Simulation summary

An O atom (bonded to 2 In and 1 Ga; 2.80 Å from the defect) at an O vacancy holding one H (charge -1; as H on metal; the missing O was bonded to 1 In, 1 Ga and 1 Zn; nearest metals Zn at 1.6 Å, Ga at 2.1 Å, In at 2.7 Å, In at 3.6 Å and In at 3.7 Å) in amorphous InGaZnO4 with a low mass density of 5.24 g cm⁻³ was studied in LAK on r2SCAN geometries (remark: such values missed their lab check; a learned potential made the glass; metals trap two of the electrons, and in HSE06 such forms are almost never as stable as charge +1; includes a lasting rearrangement of the glass), where its ¹⁷O C_Q equals 4.95 MHz.